At the GGA-PBEsol level, a (101)-oriented surface of Zn3Ti2Hf (P4/mmm) (film 12.0 angstroms in thickness) shows a work function of 4.0 eV.
At the rVV10 level, an atomically thin sheet of At2Br (C2) (1 ML) shows an electron affinity of 5.0 eV.
According to HSE06 hybrid DFT, a Cr atom occupying an Al lattice site (Cr_Al) in D0c AlPt3 (substitution level 1/8) has a density of states within about 0.4 eV of the Fermi level of 0.443 states/eV per atom, a spin polarisation near the Fermi level of 4.24 % and a largest spin moment on one atom of 3.140 μB.
According to TM, a Ru atom occupying a Pd lattice site (Ru_Pd) in delafossite CoPdO2 (R-3m) (substitution level 1/7) has a density of states within about 0.4 eV of the Fermi level of 0.305 states/eV per atom, a spin polarisation near the Fermi level of -27.37 % and a net spin moment of the cell of 1.351 μB.
According to r2SCAN meta-GGA, an atomically thin sheet of Ti2ZrHfSe8 has an electron affinity of 5.4 eV.
At the HSE06 hybrid DFT level, an I atom occupying a Se lattice site (I_Se) (site 1 of 2) in Cu3PS2Se2 (Pmn2_1) (substitution level 1/8) (remark: doubtful: it includes the strain energy of another functional's geometry) shows a substitution energy of 1.2 eV.
According to HSE12, Pb2AgClBr4 (C2/m) has a computed band gap of 3.3 eV.
According to HSE06 hybrid DFT, a (001)-oriented film of Ti4CSb2 (roughly 14 angstroms thick, using the ordered phase's crystallographic axes, outermost titanium atoms replaced by vanadium) has a density of states within about 0.2 eV of the Fermi level of 0.437 states/eV per atom, a spin polarisation near the Fermi level of -6.40 % and a largest spin moment on one atom of 1.880 μB.
According to r2SCAN meta-GGA, a neutral Tl vacancy in CsLiTlBi (R3m) (32-atom cell, from the pure elements) has a formation energy of 0.8 eV.
According to DFT-LDA, a (101)-oriented surface of NiMg5 (P4/mmm) (film 9.0 angstroms in thickness) (remark: doubtful) has a density of states within about 0.2 eV of the Fermi level of 0.487 states/eV per atom.
At the DFT-LDA level, HgCa2Br6 (C2/m) shows a mean electron effective mass of 0.37 m_e.
At the DFT-LDA level, B2 NiMn (Pm-3m) shows a density of states within about 0.4 eV of the Fermi level of 1.075 states/eV per atom, a spin polarisation near the Fermi level of -16.11 % and a largest spin moment on one atom of 3.175 μB.